compound & symmetry & system & method & remark & result \\
\hline
fourth transition state in the aqueous cleavage of the Si-Si bond of SiF3-Si(SiH3)2GeH3 (a cluster model of SiGe) by F⁻ & - & 3 further explicit waters, etchant at 1 mol/L, associative path; at this point: 2 H transfers & B3LYP-D4/C-PCM & - & Si(central)–Si(leaving) bond length 4.841 Å; modulus of the imaginary frequency ωi 502 1/cm \\
CaTiO₃/CaZrO₃ superlattice (perovskite structure, (001) orientation) & - & 1 and 1 cation planes alternating, σ = 0, space group P21, pseudocubic a ≤ b, monodomain, T = 0 K, strain held fixed & PBEsol & the same calculation in r2SCAN+rVV10 missed its lab check; the cell is polar, so this may be a frozen ferroelectric's response; r2SCAN+rVV10 overestimates undoped CaTiO3's permittivity & out-of-plane dielectric constant between fields of ±1 MV/cm 50.0; dielectric polarisation induced along the layer normal by a 1 MV cm⁻¹ field 4.34 μC cm⁻²; dielectric energy density under a field of 1 MV/cm applied normal to the layers 2.16 J/cm³ \\
subsurface interstitial P under the Si-terminated C49-TiSi2(021) surface & - & axes a < c < b, 1.2 P atoms/nm², most stable site 2.37 to 4.73 Å deep & rev-vdW-DF2 & the real surface would probably be partly covered by its own adatoms; metastable, as a structure with a displaced host atom lies over 1 eV lower & vertical position of P above the clean surface's outermost atoms -5.54 Å; distance from the phosphorus atom to its nearest silicon neighbor 2.11 Å; distance from the phosphorus atom to its nearest titanium neighbor 2.18 Å; AIM atomic charge q_P -1.72 e \\
Mo & Im-3m & Ru-F pair (Ru on Mo's site and F off-centre on a vacant Mo site), 108-site supercell & r2SCAN & this method missed its lab check on indium's pairs in Cu and Ag; may include binding to the vacancy beside F & binding energy of the lowest-energy configuration found (positive = attractive) 0.423 eV \\
α-quartz SiO₂(0001) with 9.7 F per nm², after replacing 2.8 O per nm² by 2 F each & - & reaction O(surface) + 2 HF(g) → 2 F(surface) + H2O(g), A = 1.44 nm² per surface cell & HSE06//r2SCAN+rVV10 & not checked against measurements & mean energy change of the reaction on going from zero to this coverage -0.68 eV; ΔEr averaged over the coverage interval starting at 2.1 nm⁻² and ending at this coverage -0.73 eV \\
pristine (100)-oriented Si₀.₅Ge₀.₅ surface with p(2×2)-ordered asymmetric dimers & - & one impact of a neutral 50 eV Ar atom, incident 75° off normal, on a line 1.37 Å from Ge 1.4 Å below the top and 1.78 Å from Si 0.9 Å below the top, slab at 0 K & r2SCAN molecular dynamics & not checked against measurements; one trajectory, not a mean & number of unhealed bond breaks in the slab 0.00 \\
perovskite CaTiO₃ with 2 Ca replaced by Sr and 2 Ti by Zr in a supercell of 8 formula units & - & one SQS realization, cell and ions fully relaxed at 0 GPa, Cc, axes apc ≤ bpc ≤ cpc & PBEsol & not checked against measurements & unit-cell dimension a 3.862 Å; cell parameter along the b axis 3.862 Å; lattice parameter c 3.946 Å; V/Z 58.85 Å³ \\
pseudomorphic Cu on bare cubic TaN(100) & - & - & r2SCAN+rVV10 & this method missed its lab check on wetting; depends on the slab's thickness, as the crystal is unstable; includes a change of the substrate itself; a soft, vacancy-free slab, unlike the real crystal & energy per atom to add ML 2, referenced to strain-free bulk metal -0.49 eV \\
Ni(tmeda)Cl2 adsorbed on Ni/Si-terminated NiSi(111) precovered with 7.8 Ni per nm² & - & 1.54 nm² cell, tmeda: tetramethylethylenediamine & rev-vdW-DF2 & an adsorbed state may be short-lived; it may split as it lands & maximum Ni–Cl bond distance in the adsorbate 2.52 Å \\
HfZrO₄ (HZO) & Pc, monoclinic & substitutional Y on the Zr site adjacent to substitutional N on the O site, polar orthorhombic phase, Hf and Zr in alternate (001) planes, charge +3, spin 1/2, on the O site with 1 Hf and 2 Zr at a mean 2.11 Å, about C1 symmetry, nucleus: Hf with 6 O at 1.98 to 2.24 Å and 1 N at 2.25 Å, 2.25 Å from the atom with the most spin & DD-PBE0 on HSE06 geometries & - & integrated spin magnetization in the atom's Voronoi volume 0.016 electrons \\
S-doped InAlP₂ (P4̅m2), 3.12% S_P, 6.8×10²⁰ cm⁻³ & - & ordered alloy, periodically repeated neutral dopants, lattice constants fixed at the undoped r2SCAN values, no SOC & LAK on r2SCAN geometries & the same calculation in HSE06 missed its lab check & electron optical mass parallel to c for the rigid-band host at equal carrier concentration 0.363 m0; m_opt,⊥c (undoped host, RBA, matched electron concentration) 0.534 m0 \\
AlInP₂ & P4̄m2, tetragonal & substitutional I on the P site & HSE06 & - & maximum stable charge state, q_max 2 e; lowest stable defect charge state 0.00 e \\
short-circuited TiN(111)/ZrO₂(001)/TiN(111) capacitor with a polar Pca2_1 film and Ti-terminated electrodes & - & 8 cation planes thick, rock-salt TiN strained to fit the film, abrupt single-domain model, polarization counted from cubic fluorite, with 1/2 O removed and 1/2 N added for each outermost cation at its top interface & PBEsol on r2SCAN+rVV10 geometries & not checked against measurements & ΔE (Pup state minus P_down state) -0.19 J/m^2 \\
Ru(hfac)2(CO)2 adsorbed on Ru(0001) precovered with 13.2 Al per nm² & - & 1.59 nm² cell, hfac: hexafluoroacetylacetonate & RPBE//rev-vdW-DF2 & the same calculation in rev-vdW-DF2 missed its lab check on clean surfaces; the surface itself rearranges; an adsorbed state may be short-lived; the search may have missed a lower arrangement of the layer & Ead (negative = bound) 0.09 eV \\
perovskite CaTiO3 with 1 K for Ca and 1 Ta for Ti in 8 formula units & - & one quasi-random cell, stress-free, space group P1, pseudocubic axes a ≤ b ≤ c, single domain at 0 K and fixed strain & r2SCAN+rVV10 with PBEsol's Born charges and ε∞ & this method missed its lab check; the perovskite cell's tilts and polarity may come from its cation order; the cell is polar, so this may be a frozen ferroelectric's response; r2SCAN+rVV10 overestimates undoped CaTiO3's permittivity & secant permittivity along a between ±1 MV/cm 165; induced dipole moment per unit volume along a at 1 MV/cm (stiffer bias polarity) 11.26 μC cm⁻²; energy-storage density W at E = 1 MV/cm (E ∥ a, stiffer sense) 4.74 J/cm³; dielectric polarisation induced along a by a 1 MV cm⁻¹ field in the higher-permittivity sense 17.82 μC cm⁻²; ESD at 1 MV/cm along a (softer bias polarity) 6.62 J/cm³ \\
the reaction Ni(iPr-amd)2* → Ni(CH3CH(CH2)NC(CH3)NCH(CH3)CH3)(iPr-amd)* + H* on Al/Ni-terminated NiAl(110) precovered with 3.0 C2H5 per nm² & - & 1.64 nm² cell, iPr-amd: N,N'-diisopropylacetamidinate & harmonic transition-state theory on optB88-vdW//rev-vdW-DF2 & the same calculation in rev-vdW-DF2 missed its lab check on clean surfaces' barriers; the surface itself rearranges; any barrier to entering the layer is left out; may be too fast, as any rise to the separated fragments isn't counted & log10(reaction probability per collision from the gas) at 300 °C, site blocking by the layer ignored -7.0 \\
interstitial hydrogen in amorphous indium silicon oxide (In:Si = 5:1) & - & model 1 (155 atoms/cell), Fermi level at EC, reservoir ½H₂ & HSE06 (relaxed in HSE06) & a learned potential made the glass; not checked against measurements & formation energy at the most stable site in charge state +1 -1.17 eV; lowest formation energy over sites at charge -1, considering only hydride configurations at -1 0.59 eV \\
hydroxyl-covered monoclinic ZrO₂(1̄11) with a bridging OH density of 4.5 × 10¹⁴ cm⁻² & - & surface O atom (bonded to 2 H and Zr; donating an H bond to I; 1.0 Å above the adsorbate-free surface's top heavy atom) beside reacted HI (split into I (on Zr) and H (on O)), adsorbed at an areal density of 0.75/nm² & r2SCAN on r2SCAN+rVV10 geometries & other products may be lower & ground-state partial charge on O from Bader analysis -1.33 e; Q_Bader of O (final state, incl. core-hole charge) -0.90 e \\
amorphous gallium zinc oxide with an atomic Ga:Zn ratio of 1:1 & - & Zn atom (neighbours O at 1.83 and 2.01 Å; H at 1.54 Å; nearest metal Ga at 3.03 Å; 1.54 Å from the defect) at an O vacancy holding one H (charge +1; as H on metal; the missing O was bonded to 1 Ga and 3 Zn; nearest metals Zn at 2.0 Å, Zn at 2.0 Å, Ga at 2.1 Å, Zn at 2.1 Å and Ga at 3.2 Å) & r2SCAN ΔSCF & not checked against measurements; a learned potential made the glass; without the cell's charged background, about 0.2 eV higher per unit of positive charge & ΔBE(Zn 2p) relative to the Zn mean in the defect-free film 0.64 eV \\
(010) β-Ga₂O₃ hydroxylated to 5.8 bridging and 5.8 terminal OH/nm² & - & O atom (in CHO2; bonded to C, and to Ga of the surface; one of 2 alike) of the adsorbed product of the step OH* + HCOOH → O2CH* + H2O, adsorbed at an areal density of 0.73/nm² & r2SCAN ΔSCF on r2SCAN+rVV10 geometries & not checked against measurements; the product may have lower forms & EB(O 1s) − EB(O 1s, O bonded to C in HCOOH gas) -1.57 eV; O 1s CLS in the initial-state approximation, relative to O bonded to C in isolated HCOOH molecules 0.32 eV; final-state effect on the O 1s core-electron binding energy shift from O bonded to C in gaseous HCOOH -1.89 eV \\
atomic H adsorbed on Ir(111) precovered with 3.9 N per nm² & - & 1.03 nm² cell & RPBE//rev-vdW-DF2 & the same calculation in rev-vdW-DF2 missed its lab check on clean surfaces & formation energy referenced to gas-phase H₂ -0.29 eV; adsorption energy relative to that on the clean surface (positive = destabilized) 0.09 eV \\
HfO₂ with the monoclinic P21/c structure and dual cation substitution by Sc (6.25%) and P (6.25%) & - & 0 GPa, Hf₂₈Sc₂P₂O₆₄ quasirandom supercell, single configuration & LDA & - & average clamped static dielectric constant 16.8; smallest principal component of the clamped static dielectric tensor 14.2; intermediate principal static dielectric constant (strain-clamped) 16.5; largest principal static relative permittivity ε^S 19.6 \\
amorphous 1:2:1 indium-gallium-zinc oxide & - & O atom (of a hydroxyl; neighbours Ga at 2.09 Å (which has 5 O), In at 2.13 Å (6 O), In at 2.48 Å (5 O); H at 0.964 Å; 0.96 Å from the defect) at interstitial H (charge -1; as a hydroxyl; nearest metals Ga at 2.3 Å, Ga at 2.4 Å, In at 2.5 Å, Ga at 2.6 Å and In at 2.9 Å) & HSE06 on r2SCAN geometries & such values missed their lab check; a learned potential made the glass; metals trap two of the electrons, and in HSE06 such forms are almost never as stable as charge +1; includes a lasting rearrangement of the glass & ¹⁷O quadrupolar coupling constant C_Q -5.62 MHz; quadrupolar asymmetry 0.77 \\
ZnO (P63mc) with Mn on 6.25% of the Zn sites (2.6×10²¹ cm⁻³) & - & periodic array of neutral dopants, at the undoped r2SCAN lattice, no spin-orbit coupling & TASK on r2SCAN geometries & not checked against measurements; one dopant per cell can't show mixed charge states & free-carrier-to-dopant ratio n_free/N_dop (carriers in host bands) 0.00 \\
V_O near the a-Al₂O₃/1L-MoS₂ interface & - & distance to interface 2 = 2.6 Å, in a-Al₂O₃, Al coordination number 3 & TASK & one site in one model; shallow levels aren't counted; a nearby site is lower; a lower state of another sort isn't counted; a lower structure may be missing & lowest-energy charge state when the Fermi level lies at the monolayer MoS₂ valence-band edge 2 e; ground-state defect charge q with εF at the monolayer MoS₂ conduction-band minimum 1 e \\
substitutional Na on the Ti site in amorphous Ru₅₀Ti₅₀ & - & average over sites & r2SCAN & not checked against measurements; a learned potential made the glass; other atoms move most in some hops; some hops don't start from their lowest state; only 1 site gave a value; sites were chosen for an easy hop of the host's atom & migration energy for exchange with a neighbouring Ti vacancy 0.05 eV \\
adsorbate-free rutile-type TiO₂(110) & - & etch step *TiCl + HCl(g) → *TiCl-Cl + H (on 1 O) (HCl splitting its H-Cl bond; once the site has reacted with 1 HCl), A = 1.15 nm² per surface cell & ωB97M-V//r2SCAN+rVV10 & not checked against measurements; sensitive to the slab's thickness & adsorption energy before reaction (negative if bound) -0.55 eV \\
(2×1)-reconstructed Ge(100) surface with one Ge–OH and one Ge–H per dimer, all Ge–OH on the same side of the row & - & surface Ge atom (bonded to 3 Ge, and to Cl of the adsorbate; 1.7 Å below the adsorbate-free surface's top heavy atom) beside reacted ZrCl4 (split into Cl3HOZr (with OH from the slab, on O) and Cl (on Ge)), adsorbed at an areal density of 0.78/nm² & r2SCAN ΔSCF on r2SCAN+rVV10 geometries & its lab check passed, but had no case like this; a 3p hole stands in for the 3d one; other products may be lower & Ge 3d5/2 binding energy (referenced to the vacuum level of the adsorbate-free surface, calibrated to one measured line) 34.48 eV; ΔEB(Ge 3d5/2) relative to the substrate line 0.63 eV; initial-state part of BE(Ge 3d5/2) − BE(substrate Ge 3d5/2) 0.46 eV; screening component of the substrate-referenced germanium 3d5/2 binding-energy shift 0.17 eV \\
HfO₂ with the monoclinic P21/c structure and dual cation substitution by Sc (6.25%) and V (6.25%) & - & 0 GPa, Hf₂₈Sc₂V₂O₆₄ quasirandom supercell, single configuration & r2SCAN & not checked against measurements & energy relative to the polar orthorhombic Pca2_1 phase -56.2 meV per formula unit \\
hydrogenated amorphous silicon carbonitride (SiCN:H) with 21% H (modelled as Si46N32C26H28) & - & reaction Si-H + HBr → Si-Br + H2 of one molecule with one Si-H bond, at one 1.49 Å bond picked for a low transition state, with the attacked Si bonded to 1 H and 3 C, and the leaving H to 1 Si & rev-vdW-DF2 on r2SCAN+rVV10 geometries & not checked against measurements; the glass is a bond-switching model; this glass's gap and easiest reactions may be those of defects & energy of the unreacted molecule adjacent to the bond vs. the isolated molecule and guest-free glass -0.11 eV \\
Mo(NH₃)P(PF₃)* decomposition to Mo(NH₃)(PF₃)* + P* over Mo/N-terminated β-Mo₂N(001) & - & - & rev-vdW-DF2 & this method missed its lab check & energy barrier for the surface reaction from the adsorbed initial state 0.79 eV \\
Mn-doped β-Ga₂O₃ (C2/m, 4.17% of Ga sites substituted, 1.6×10²¹ cm⁻³) & - & neutral dopants periodically arranged on Cs sites with 6-fold oxygen coordination, undoped lattice constants from r2SCAN, SOC omitted & HSE06 on r2SCAN geometries & not checked against measurements; another form is close in energy, and other methods may prefer it; one dopant per cell can't show mixed charge states & free-carrier-to-dopant ratio n_free/N_dop (carriers in host bands) 0.00 \\